DFT results

With HSE06 hybrid DFT, we obtain for AtH2Na3 in #139 (biaxially strained by +2% in the (001) plane) a calculated energy band gap of 4.10 eV.